We ran r²SCAN+D3(BJ)-ATM on Na2AuCuSe2 (space group C2/m, No. 12) (remark: doubtful) and found that its mean electronic relative permittivity is 6.982 and its long-wavelength refractive index (mean over directions) is 2.642. When Rb2Sb2STe3 (space group P1, No. 1) is calculated with PBEsol (remark: doubtful), the mean electronic relative permittivity is 8.521 and the long-wavelength refractive index (mean over directions) is 2.919. We ran SG4 on CsCaI3 (space group Cmcm, No. 63) and found that its mean electronic relative permittivity is 3.560 and its long-wavelength refractive index (mean over directions) is 1.887. We ran N12 on CsMgAgSe2 (space group Cmme, No. 67) and found that its mean electronic relative permittivity is 4.770 and its long-wavelength refractive index (mean over directions) is 2.184. When CsBrF2 (space group P63/mmc, No. 194) is calculated with PBEsol, the mean electronic relative permittivity is 2.204, the long-wavelength refractive index (mean over directions) is 1.485 and the birefringence (extraordinary less ordinary index) is 0.181. When Ga2SiSe (space group I-42d, No. 122) (biaxial ε∥ = -1%, (100) plane) is calculated with r²SCAN+D3(BJ), the mean electronic relative permittivity is 11.01 and the long-wavelength refractive index (mean over directions) is 3.318. When CuAg2C3N3SeS2 (space group Cm, No. 8) is calculated with BLYP+U+D3(BJ), the mean electronic relative permittivity is 3.788 and the long-wavelength refractive index (mean over directions) is 1.946. When Ir4Sb3AsSe4 (space group R3, No. 146) is calculated with r2SCAN, the mean electronic relative permittivity is 15.91 and the long-wavelength refractive index (mean over directions) is 3.989.